Computed values

optB88-vdW//r2SCAN+rVV10 predicts that ZrCl4 adsorbed on a full inhibitor layer of butanethiol (bound by BuSH + OH* → C4H9S* + H2O; 3.3 per nm²) on amorphous HfO2 with 6.7 OH per 100 Å² of surface (1.19 nm² supercell) (remark: not checked against measurements; includes a rearrangement of the surface; one patch of a glass that a learned potential made) has a molecular adsorption energy (negative if bound) of -1.57 eV. optB88-vdW//r2SCAN+rVV10 gives tetrakis(dimethylamido)molybdenum adsorbed on a full inhibitor layer of butanethiol (bound by BuSH → C4H9S* + ½ H2; 6.1 per nm²) on bare tungsten(110) (1.48 nm² supercell) (remark: not checked against measurements) a molecular adsorption energy (negative if bound) of -0.62 eV.